First-principles data

According to PET-OMAD-S (machine-learned potential), P substituting for Sn (site 1 of 2) in SnGe4 (Cm) (1 in 6) has a substitution energy of 0.09 eV.
At the GGA-PBE level, the (001) Fe2Ru surface (Fmmm) (6.2 Å thin film) shows a work function of 4.66 eV.
According to r²SCAN, MoO9W2 (Cmmm) has a hole mass (harmonic mean over directions) of 1.880 m_e, a shear modulus (Hill average) of 119.1 GPa, a Young's modulus (Hill average) of 295.0 GPa, a Poisson's ratio (Hill average) of 0.239, a longitudinal speed of sound in a polycrystal of 7.843 km/s and a transverse speed of sound in a polycrystal of 4.596 km/s.
According to SCAN, the (110) chalcopyrite As2SnZn surface (4.1 Å thin film) has an ionization energy of 5.29 eV.
At the r2SCAN+D3(BJ) level, ordered LiCl0.75Br0.25 (R-3m) (remark: doubtful: it includes the strain energy of another functional's geometry) shows an energy of formation of -2.06 eV/atom.
According to GGA-PBEsol, BC7Rb (Amm2) has a lattice constant a of 5.599 Å, a lattice constant b of 5.057 Å, a lattice constant c of 8.753 Å, a density of 2.417 g/cm³, a mean distance to the nearest neighbour of 1.628 Å and a mean distance from Rb to its 12 nearest neighbours of 3.165 Å.
According to GGA-PBE, the point defect V_P⁰ in PW (P-6m2) (36-atom supercell, W-rich conditions) has a defect formation energy of 1.81 eV.
At the GGA-PBE level, NaCl-type InSb (remark: doubtful) shows a density of states within about 0.4 eV of the Fermi level of 0.573 states/eV per atom.
According to HSE, CeLaO2Te (I4mm) has a largest spin moment on one atom of 0.963 μB.
According to PET-MAD-S 1.6 (machine-learned potential), Ge3HfN8SiSn (Pm) has a bulk modulus of 139 GPa.
Experimentally, the (001) surface of Au (Fm-3m) has a work function of 5.47 eV (fcc, single crystal, (001) face). At the GGA-PBEsol level, the (001) face-centered cubic Au surface (22.4 Å thin film) shows a work function of 5.23 eV.
At the GGA-PBEsol level, the (11-20) C3Ge2Si4Sn surface (P3m1) (6.9 Å thin film) shows a mean distance to the nearest neighbour of 1.981 Å, a distance between the film's outermost nuclei of 6.948 Å and a shortest distance between two atoms of 1.787 Å.
At the HSE level, ClSbSr2 (P3m1) shows a computed widest gap near the Fermi level of 1.891 eV and a computed gap between filled and empty levels of 1.891 eV.
According to HSEsol, NbO5Ta (P21/m) has a computed widest gap near the Fermi level of 3.605 eV and a computed gap between filled and empty levels of 3.605 eV.
According to GGA-PBE, the (11-20) CuPt-ordered In0.5Al0.5P surface (6.0 Å thin film) has an electron affinity of 4.96 eV.
According to GGA-PBEsol, Mo substituting for Ta in K2TaNbO6 (P4/mmm) (1 in 4) (remark: doubtful) has a net spin moment of the cell of 0.331 μB and a largest spin moment on one atom of 0.069 μB.
At the GGA-PBEsol level, the point defect Cd_Cu in CsCl-type CuY (substitution level 1/16) shows a substitution energy of -0.04 eV.
At the SevenNet-0 (machine-learned potential) level, GaO6Y3 (R3) shows a volume of 13.6 Å³/atom.
According to GGA-PBE, the (110) zinc-blende Si0.5Ge0.5 surface (F-43m) (film thickness: 15.9 Å, termination: H) has a surface energy relative to the bulk and H2 molecules of 0.262 J/m².
At the GGA-PBE level, the point defect Fe_Pt in PtSeTe (P3m1) (substitution level 1/9) (remark: doubtful) shows a density of states within about 0.4 eV of the Fermi level of 0.400 states/eV per atom.
According to GGA-PBEsol, TiMnGa2 (Pmmm) has an energy of formation of -0.27 eV/atom.
According to GGA-PBEsol, the (110) In2LiRu surface (Fm-3m) (6.8 Å thin film) has a surface energy of 1.12 J/m2.
At the SevenNet-0 (machine-learned potential) level, the (110) surface of BTaO4 (I41/amd) (6.6 Å film) shows a surface energy of 1.37 J/m2.
At the SevenNet-l3i5 (machine-learned potential) level, In2MgO6Zn2 (R3m) shows a shear modulus (Hill average) of 44.10 GPa, a Young's modulus (Hill average) of 118.7 GPa, an elastic constant C11 of 201.2 GPa, an elastic constant C12 of 127.5 GPa, an elastic constant C13 of 77.85 GPa and an elastic constant C33 of 191.1 GPa.